Sn at the Σ5 (310)[001] symmetric tilt grain boundary in fcc Rh, 1.09 solute atoms per nm²; RPBE (remark: the same calculation in r2SCAN missed its lab check); segregation energy at the most favorable segregation site, referenced to the lowest-energy bulk Rh site (negative means segregation is favorable) -0.53 eV